* Sc5AuAg4 in P4/mmm: SCAN (remark: doubtful: it includes the strain energy of another functional's geometry) formation enthalpy -0.52 eV per atom
* MnCu3Fe6Al6 in C2, +1% biaxial strain in the (010) plane: PBEsol magnetization M 0.20 μB per atom